One impact of a neutral 25 eV Ar atom on Si(100)-(2×1), with one H on each dimer atom, after adding 5.1 HF per nm² (incident along the normal, on a line that passes 1.55 Å from F 0.4 Å above the top and 1.44 Å from Si 0.5 Å below the top, slab at 0 K, depths below the host's highest atom, negative above it) was studied in r2SCAN molecular dynamics (remark: one trajectory, not a mean), where its distance from the projectile to its nearest atom (at 32.3 fs) equals 1.96 Å, its distance from the projectile to its nearest atom (at 39.9 fs) equals 1.93 Å, its distance from the projectile to its nearest atom (at 93.1 fs) equals 2.53 Å, its distance from the projectile to its nearest atom (at 201.8 fs) equals 2.71 Å, its distance from the projectile to its nearest atom (at 327.3 fs) equals 2.58 Å and its distance from the projectile to its nearest atom (at 423.6 fs) equals 3.29 Å.